Calculated properties

Formula  Symmetry  System  Functional  Result
Ca₃GaZn₂  P3̄m1  -  MACE-MPA-0 (machine-learned potential)  cell volume per atom 24.9 Å3/atom
Ti8Cr  I4/mmm  -  DFT-r2SCAN  D(E) averaged from about 0.2 eV below to about 0.2 eV above EF 1.736 states/eV per atom
CrPt6Cu  Fm-3m  at 6 GPa  DFT (LDA)  D(E) averaged from about 0.2 eV below to about 0.2 eV above EF 1.073 states/eV per atom; DOS spin polarization near EF 22.79 %; max. atomic spin moment ms 2.032 μ_B
Hg₄SSe₅Zn₂  P3m1  -  PET-MAD-S 1.6+D3(BJ) (machine-learned potential)  ΔEf -0.43 eV per atom